Compound, Space group, Case, Functional, Remark, Result
amorphous Al2O3 with 7.2 OH per nm², -, "reaction BuPO3H2 → O2P(OH)Bu* + H* (by O-H scission; BuPO3H2 = butylphosphonic acid), 1.11 nm² cell", r²SCAN+rVV10, one patch of a glass that a learned potential made; other bonds change too; the slab has a lower form, "Bader atomic charge of the Al atom taking part in the reaction, at the transition state 2.61 e; Bader atomic charge of the H atom taking part in the reaction, at the transition state 0.64 e"
(2×1)-reconstructed silicon (100) surface with one fluorine atom bonded to each dimer atom, -, "one impact of a neutral 35 eV Ar atom, incident along the normal, aimed at a point 0.1 Å from the highest Si atom, on a line that passes 0.59 Å from F 1.5 Å above the top and 0.10 Å from Si at the top, slab at 0 K, at the moment of the greatest force on the projectile", RPBE on r²SCAN geometries, "not checked against measurements; one trajectory, not a mean", potential energy referenced to the undisturbed surface and a distant projectile 11.83 eV
NO-covered Al/Ni-terminated NiAl(110), -, 0.94 nm² cell, r²SCAN+rVV10//rev-vdW-DF2, not checked against measurements; the surface itself rearranges; lies above a mixture of thinner and denser layers in rev-vdW-DF2, mean adsorption energy per adsorbate at 10.7 per nm² (negative values mean binding) -1.53 eV
"o-HfO₂:Zr (Pca2₁, 75% of cations) with the dopants filling successive neighbouring cation planes stacked along [010]", -, "stress-free, Zr24Hf8O64 cell", DFT-HSE06, -, "εr^S (static, mean) 23.7; low-frequency dielectric constant along [100], the long axis, at constant strain 20.3; constant-strain static dielectric constant, b-axis component 25.6; polar-axis (c) static dielectric constant, strain-clamped 25.1"
gas-phase ion-pair formation e⁻ + ZrH(NHMe)3 → ZrH(NHMe)2⁺ + NHMe⁻ + e⁻, -, -, PBE0-D3(BJ)//ωB97X-D3(BJ), not checked against measurements, thermochemical onset at 0 K 9.54 eV
monoclinic HfO₂, -, "Tiᵢ, net spin 0 μB at charge +2 and 1 μB at charge +1", DD-r²SCAN, "the spin is unsure; a lower electronic state was found; from an extrapolated curve; such barriers missed their lab check, and real ones can be far lower", "Eb,n (classical, CC diagram, q = +2 before capture) 0.36 eV"
gas-phase dissociation Hdmap⁺ → (CH3)2NCH2CHCH3⁺ (rearranged) + OH, -, parent molecule: 1-dimethylamino-2-propanol, ωB97M-V//ωB97X-D3(BJ), not checked against measurements, energy change on dissociation at 0 K 1.37 eV
ZrO2, P42/nmc, B on O's site, DD-RSH-CAM, -, "r_min(B–O), charge state q = +5 1.44 Å; B off-site displacement, q = +5 2.22 Å; r_min(B–Zr), charge state q = -3 2.12 Å; B off-site displacement, q = -3 0.20 Å"
otherwise clean (101̄0) surface of wurtzite ZnO at an adsorbed hydrogen coverage of 1.5 atoms nm⁻², -, "reaction H(g) → H(surface), 1.34 nm² cell", r²SCAN+rVV10, not checked against measurements, mean reaction energy between zero coverage and this coverage -2.63 eV
ZnInGaO₄, "R3m, no. 160", "Au_{Ga}, ordered model, neutral, 1e20 defects/cm³, averaged over directions", r²SCAN + T-matrix and Boltzmann transport, "this method missed its lab check; the real, disordered material conducts heat much less well; probably a little high, from the phonon mesh", relative lowering of the 300 K lattice thermal conductivity 30 %; additional thermal resistivity at 300 K 18 m K/kW
HI adsorbed on α-cristobalite SiO2(101) with 4.9 single silanols per nm², -, "coverage 0.61 per nm², intact", HSE06-D3//r²SCAN+rVV10, the same calculation in r2SCAN+rVV10 missed its lab check, "adsorption energy, negative when adsorption is favourable -0.42 eV"
"Si0.5Ge0.5(100)-(2×1), with one H on each dimer atom", -, "reaction Si-H* + AsH3 → Si-AsH2* + H2, 1.22 nm² cell, gas at 10 Pa", transition-state theory on ωB97M-V//r²SCAN+rVV10, r2SCAN+rVV10 missed its lab check on sticking probabilities; one random arrangement of the alloy; with estimated vibrations, "lg(r_net / s⁻¹) per site, competing pathways excluded, T = 150 °C -24.2; lg(r_net / s⁻¹) per site, competing pathways excluded, T = 250 °C -19.2; lg(r_net / s⁻¹) per site, competing pathways excluded, T = 350 °C -15.8; lg(r_net / s⁻¹) per site, competing pathways excluded, T = 450 °C -13.4"
β-Si₃N₄ (0001) facet functionalized with NH₂ at 6.0/nm² and NH at 6.0/nm², -, "O atom (in CH2O; bonded to C, and to Si of the surface; accepting an H bond from N) of reacted HCHO (turned into CH4NO (with NH2 from the slab, on Si)), coverage 0.67 per nm²", r²SCAN ΔSCF on r²SCAN+rVV10 geometries, not checked against measurements; other products may be lower, ΔBE(O 1s) vs. O bonded to C in HCHO(g) -3.87 eV; initial-state term of ΔEB(O 1s) relative to O attached to C in HCHO gas -1.66 eV; screening contribution to the O 1s binding energy shift with respect to O bound to C in gaseous HCHO -2.21 eV
regular network O atom close to the interface of amorphous HfO₂ on amorphous In₂O₃, -, "3.0 Å into the amorphous HfO2 from interface 2, total charge +1, reaction: O-H → H on another O, sought towards the channel's middle", r²SCAN + transition-state theory with a kT/h prefactor, one path at one site in one model; not checked against measurements, "log10 of the ZPE-corrected forward rate constant in s⁻¹ at 125 °C 9.2; log10 of the ZPE-corrected forward rate constant in s⁻¹ at 400 °C 10.9; log10 k_−1 (k_−1 in s⁻¹, reverse step, ZPE-corrected) at 125 °C 10.6; log10 k_−1 (k_−1 in s⁻¹, reverse step, ZPE-corrected) at 400 °C 11.8"
"thermal ALD of Mo on Mo(110) from Mo(N(CH3)2)4, then O3, then H2", -, "doses: 10 Pa for 2 s then 100 Pa for 10 s then 100 Pa for 10 s, with 5 s purges", a mean-field microkinetic model on rev-vdW-DF2 (worse than guessing on published processes), "this model missed its lab check; the model has no sink for the precursor's carbon, so any that stays limits growth; saturation is unsure, as dense layers rebuild the surface; no growth of Mo, with solid MoO2 favoured; that may be false, as this functional puts deposition too far uphill; not yet steady", net areal density of Mo atoms added per cycle at 300 °C 0.017 atoms/nm²
gas-phase ion-pair formation e⁻ + ScCl2(OMe) → ScCl(OMe)⁺ + Cl⁻ + e⁻, -, -, B2GP-PLYP-D3(BJ)//ωB97X-D3(BJ), not checked against measurements, thermochemical onset at 0 K 8.11 eV
aqueous cleavage of the Si-H bond of Si(AsH2)(SiH3)(OH)-H (a cluster model of silicon with arsenic) by HF2⁻, -, "3 further explicit waters, etchant at 1 mol/L, associative path", ωB97M-V/SMD//B3LYP-D4, this method missed its lab check, "largest free energy barrier at 25 °C measured from the reactants or any preceding minimum 57.1 kJ/mol; decadic logarithm of the Eyring–Polanyi rate per bond in s⁻¹ at 25 °C with etchant at 1 mol dm⁻³ 2.8; log_10 of the second-order transition-state theory rate constant per bond in M⁻¹ s⁻¹ (25 °C, dilute limit) 2.8"
"bare cubic TaN(100), distorted", -, "surface N atom (bonded to 5 Ta, and to Hf of the adsorbate; 0.5 Å below the adsorbate-free surface's top heavy atom) beside intact adsorbed HfCl4, coverage 0.65 per nm²", r²SCAN+rVV10, "the thin slab distorts; the surface is metastable, as it has a lower form", length of the shortest nitrogen–tantalum bond 2.17 Å; maximum bond distance r_max(N–Ta) 2.30 Å; nitrogen–hafnium bond distance to the adsorbate 2.07 Å
reaction RuCp2* → Ru(cyclo[CCHCHCHCH])(Cp)* + H* on Ru(0001) precovered with 10.1 H per nm², -, 1.59 nm² cell, harmonic transition-state theory on r²SCAN+rVV10//rev-vdW-DF2, "the same calculation in rev-vdW-DF2 missed its lab check on clean surfaces' barriers; the search may have missed a lower arrangement of the layer; any barrier to entering the layer is left out; may be too fast, as any rise to the separated fragments isn't counted", "log10 of the reactive sticking coefficient at 300 °C, neglecting site blocking by the layer 0.0"
conversion of aqueous [Au(H₂O)₂]⁺ and NO₃⁻ into dissolved [Au(NO₃)(H₂O)] plus H₂O, -, "ligand, in any protonation state: nitrate", r²SCAN-D4/SMD//B3LYP-D4 with no outer waters, the same calculation in ωB97M-V/SMD missed its lab check; the method's mean absolute error on like measurements is 8.8 log units, log K for binding at 25 °C 4.8
isolated Ir atom on suspended graphene with a 555-777 reconstructed double vacancy, -, "where it lands, in a periodic sheet of 70 atoms", r²SCAN+rVV10, -, work function of the face carrying the atom 4.13 eV
wurtzite GaN, -, "As_{Ga}, charge +2, no free-carrier scattering, 1e20 defects/cm³", PBEsol (partly with r²SCAN force constants) + T-matrix and Boltzmann transport, the same calculation in r2SCAN missed its lab check on dopants that give free carriers; the defect's scattering is probably a little low, "average phonon-defect relaxation rate 1/τ at 1 THz, force-constant change only 0.0083 ns⁻¹; average phonon-defect relaxation rate 1/τ at 1.5 THz, force-constant change only 0.049 ns⁻¹; average phonon-defect relaxation rate 1/τ at 2 THz, force-constant change only 0.18 ns⁻¹; average phonon-defect relaxation rate 1/τ at 3 THz, force-constant change only 1.4 ns⁻¹; average phonon-defect relaxation rate 1/τ at 4 THz, force-constant change only 9.3 ns⁻¹; average phonon-defect relaxation rate 1/τ at 6 THz, force-constant change only 34 ns⁻¹"
TaAs, "I4₁md, no. 109", "unsupported 1.21-nm-thick nanosheet with (100) faces, made, 7 atomic layers, 300 K, current along [010], by projection on atomic spheres", DFT-r2SCAN, "magnetic here, unlike the bulk, perhaps spuriously; functionals differ widely on its moments", "ballistic conductance projected onto layer 1 from the top (Ta + As), normalized to the total 17.6 %; ballistic conductance projected onto layer 2 from the top (Ta + As), normalized to the total 13.2 %; ballistic conductance projected onto layer 3 from the top (Ta + As), normalized to the total 14.6 %; ballistic conductance projected onto layer 4 from the top (Ta + As), normalized to the total 9.1 %"
dissociation of CoI₂ into CoI and I in the gas phase, -, -, B2GP-PLYP-D3(BJ)//ωB97X-D3(BJ), "not checked against measurements; includes a large, rough spin-orbit shift", bond dissociation energy at 0 K 2.60 eV
the reaction Ti(CH3)* → Ti* + CH3* on Si-terminated C54-TiSi2(111), -, -, harmonic transition-state theory on optB88-vdW//rev-vdW-DF2, the same calculation in rev-vdW-DF2 missed its lab check on barriers, "log10 of the forward rate constant in s⁻¹ at 200 °C 7.4; log10 of the forward rate constant in s⁻¹ at 300 °C 8.1; log10 of the forward rate constant in s⁻¹ at 400 °C 8.6; lg(k_rev/s⁻¹) at 300 °C, site-normalised, unit coverages 11.6"
gaseous SeF, -, name: selenium monofluoride, CCSD(T)//ωB97X-D3(BJ), not checked against measurements, IP_vert 9.85 eV; IP_ad 9.77 eV; vertical EA 2.10 eV; vertical detachment energy (VDE) of the anion 2.34 eV
pristine (100) surface of TiN, -, "reaction WF6 → WF5* + F* at a full inhibitor layer of acetylacetone (enol) (bound by Hacac → C5H7O2* + ½ H2; 3.4 per nm²), less one molecule per cell,, 1.78 nm² cell", rev-vdW-DF2//r²SCAN+rVV10, not checked against measurements, adsorbed-product state energy with respect to the isolated reactants -2.93 eV
oxidative attack of the aqueous HO₂⁻ ion on the Si–Ge bond of Si(OSiH₃)₂(GeH₃)-GeH₃ (a model cluster for SiGe covered by its native oxide), -, "3 further explicit waters, etchant at 1 mol/L, multistep oxidation", ωB97M-V/SMD//B3LYP-D4, "this method missed its lab check; rough, as its top isn't a saddle; ωB97M-V's barriers for Ge and SiGe are far above those from measured etch rates", gas-phase electronic component of the free-energy barrier at 25 °C -59.5 kJ/mol; continuum solvation term of the activation Gibbs energy ΔG‡ at 25 °C 31.8 kJ/mol; zero-point vibrational energy (ZPVE) contribution to the Gibbs energy of activation at 25 °C 6.4 kJ/mol; finite-temperature enthalpy correction to the Gibbs free energy barrier (without ZPVE) at 25 °C 0.0 kJ/mol; entropic contribution (−TΔS‡) to the Gibbs free energy of activation at 25 °C 54.7 kJ/mol
elementary step cyclo[CH(O)CHCHCHCHCH]* + O* -> cyclo[CCHCH(O)CHCHCH]* + OH* on the Ir(111) surface, -, -, rev-vdW-DF2, this method missed its lab check, activation energy relative to the separately adsorbed reactants 1.73 eV
gas-phase electron-impact dissociative ionization W(CO)₄ + e⁻ → CO⁺ + W(CO)₃ + 2e⁻, -, -, PBE0-D3(BJ)//ωB97X-D3(BJ), not checked against measurements, thermochemical onset at 0 K 16.02 eV
bare (111) face of copper, -, "reaction Ru(tmm)(CO)3 → Ru(tmm)(CO)2* + CO* (Ru(tmm)(CO)3 = tricarbonyl(trimethylenemethane)ruthenium) at a full inhibitor layer of aniline (bound by aniline → C6H6N* + ½ H2; 5.4 per nm²), 1.48 nm² cell, gas at 10 Pa", transition-state theory on optB88-vdW//r²SCAN+rVV10, "not checked against measurements; a higher saddle may lie on the way; a surface atom is drawn up, over an unknown barrier; an unconfirmed saddle; with estimated vibrations", "Arrhenius activation energy of the surface reaction starting from the adsorbed state at 250 °C 1.93 eV; log k (base 10, k in s⁻¹) for the surface reaction from the adsorbed state at 250 °C -5.6; log10 of the back-reaction rate constant in s⁻¹ at 250 °C 10.8; log10 of the forward turnover frequency in s⁻¹ at 250 °C, neglecting the reverse reaction -15.6"
bare TiN(100) versus amorphous SiO2 with 4.1 OH per nm², -, "initial uptake of MoCl5 after the inhibitor aniline (100 Pa; a layer with a one-molecule gap in each cell wherever it stays), precursor at 10 Pa", transition-state theory on rev-vdW-DF2//r²SCAN+rVV10 (no better than guessing on published processes), "this method missed its lab check on sticking probabilities; first steps on ideal surfaces, not a film's selectivity; one patch of a glass that a learned potential made; the slab has a lower form; this approach missed its lab check on selectivity; uptake on SiO2 may be too low; uptake on TiN(100) is rough", "decades of uptake selectivity, TiN(100) over SiO₂, at 250 °C 2.0; decades of uptake selectivity, TiN(100) over SiO₂, at 400 °C 2.3; decades of uptake selectivity, TiN(100) over SiO₂, at 550 °C 2.1"